DFT results

DFT-PBE gives the neutral Hᵢ defect in FeB-type titanium monosilicide (calculated in a cell of 32 atoms) a largest displacement magnitude among host-lattice atoms of 0.075 Å.
DFT-PBE gives the neutral Cᵢ defect in Hf₃TiN₄ (I4/mmm, No. 139) (calculated in a cell of 32 atoms) a largest displacement magnitude among host-lattice atoms of 0.854 Å.
DFT-r2SCAN predicts that the neutral Crᵢ defect in chromium(III) fluoride (R-3c, No. 167) (calculated in a cell of 32 atoms) has a largest displacement magnitude among host-lattice atoms of 0.162 Å.
DFT-PBE predicts that the neutral Znᵢ defect in Cd₄Zn₂S₃Se₃ (P3m1, No. 156) (calculated in a cell of 36 atoms) has a largest displacement magnitude among host-lattice atoms of 0.106 Å.